Computed values

At the r2SCAN+SOC level, a neutral Al vacancy in Pt2CuAl (Pmmm) (32-atom cell) shows a near-Fermi-level density of states (DOS, window half-width ≈ 0.4 eV) of 0.311 states/eV per atom.
At the HSE12s level, a neutral Ge-on-Si antisite in Zr4GeSi (P4/mcc) (24-atom cell) shows a near-Fermi-level density of states (DOS, window half-width ≈ 0.4 eV) of 0.410 states/eV per atom.
According to PBEsol, CrMo₃C₂N₂ (P3m1) has a near-Fermi-level density of states (DOS, window half-width ≈ 0.4 eV) of 0.369 states/eV per atom.
According to PBEsol, LaYRu₄ (F-43m) has a near-Fermi-level density of states (DOS, window half-width ≈ 0.4 eV) of 1.379 states/eV per atom.
According to r2SCAN, P substituting for Se (3-fold site) in a sheet of PtTa2S2Se4 (8.33% P) has a near-Fermi-level density of states (DOS, window half-width ≈ 0.4 eV) of 0.157 states/eV per atom.
At the PBEsol level, a Nb_Mn⁰ center (site 2 of 2) in Nb₄Mn₃Fe (Pmmm) (periodic cell with 32 atoms) shows a near-Fermi-level density of states (DOS, window half-width ≈ 0.4 eV) of 0.718 states/eV per atom, a spin polarization near the Fermi level of 14.28 %, a cell spin magnetic moment of 1.35 μ_B and a maximum atom-resolved spin moment of 0.645 μ_B.
At the r2SCAN level, La2CoSiGe (Cm) shows a near-Fermi-level density of states (DOS, window half-width ≈ 0.4 eV) of 0.748 states/eV per atom and an excess enthalpy over a mechanical mixture of C2/m La₂CoGe₂ and C2/m La₂CoSi₂ of 0.420 meV per atom.
At the mBEEF level, Pt substituting for Rh (site 4 of 4) in ScNb2Rh9 (P4/mmm) (11.1% Pt) shows a near-Fermi-level density of states (DOS, window half-width ≈ 0.4 eV) of 0.615 states/eV per atom.
At the HSE06 level, a V_Sb⁰ center in Y₄SbBi₃ (P2/c) (periodic cell with 32 atoms) (remark: doubtful: the average over energy may be far from the value at the Fermi level itself, and can even change the other way) shows a near-Fermi-level density of states (DOS, window half-width ≈ 0.4 eV) of 0.166 states/eV per atom.
According to r2SCAN, a neutral O interstitial in Zr2Ti3C5 (R-3m) (40-atom cell) has a near-Fermi-level density of states (DOS, window half-width ≈ 0.4 eV) of 0.153 states/eV per atom.
According to SG4, Ta₄VN₅ (P-6m2) has a near-Fermi-level density of states (DOS, window half-width ≈ 0.4 eV) of 0.103 states/eV per atom.
According to r2SCAN, a P_Ge center (site 3 of 10) in Sn₂Ge₅ (Cm) (1 in every 30 substituted) has a near-Fermi-level density of states (DOS, window half-width ≈ 0.4 eV) of 0.121 states/eV per atom.